We ran r²SCAN+rVV10 on Ca2Au2Sb (space group Immm) and found that its average imaginary part of the interband relative permittivity (800–2500 nm) is 13. We ran r2SCAN on Sc8Te (space group I4/mmm) and found that its average imaginary part of the interband relative permittivity (800–2500 nm) is 36. When Sc4Pd2CuAg (space group R-3m) is calculated with r2SCAN, the average imaginary part of the interband relative permittivity (800–2500 nm) is 12. We ran r2SCAN on Hf8Bi (space group I4/mmm) and found that its average imaginary part of the interband relative permittivity (800–2500 nm) is 42. We ran r2SCAN on ScNb (space group P21/m) and found that its average imaginary part of the interband relative permittivity (800–2500 nm) is 42. When ScPtIn (space group P-62m) is calculated with r2SCAN, the average imaginary part of the interband relative permittivity (800–2500 nm) is 22. We ran r2SCAN on Tb3WB7 (space group Cmcm) and found that its average imaginary part of the interband relative permittivity (800–2500 nm) is 25. When ScRh4ZnIn2 (space group P4/mmm) is calculated with r2SCAN, the average imaginary part of the interband relative permittivity (800–2500 nm) is 25. When RbIn4 (space group I4/mmm) is calculated with r2SCAN, the average imaginary part of the interband relative permittivity (800–2500 nm) is 19. When YSc3Ga4 (space group P4/mmm) is calculated with r2SCAN, the average imaginary part of the interband relative permittivity (800–2500 nm) is 28. We ran r2SCAN on La2Ni4CuSb3 (space group P-4m2) and found that its average imaginary part of the interband relative permittivity (800–2500 nm) is 30. We ran r2SCAN on Ca2Pd6Ge (space group C2/m) and found that its average imaginary part of the interband relative permittivity (800–2500 nm) is 44. When TaNiAs2 (space group P-3m1) is calculated with r2SCAN, the average imaginary part of the interband relative permittivity (800–2500 nm) is 24. We ran r2SCAN on Ba2Mg6Si3 (space group P-62m) and found that its average imaginary part of the interband relative permittivity (800–2500 nm) is 15. We ran r2SCAN on Y2NiAl3 (space group P63/mmc) and found that its average imaginary part of the interband relative permittivity (800–2500 nm) is 30. When Sr3Ir2Ge4 (space group C2/m) is calculated with r2SCAN, the average imaginary part of the interband relative permittivity (800–2500 nm) is 22.